With PBEsol, we obtain for Pr2Ni2ON3 in Fmmm a volume of 11.5 Å³ per atom.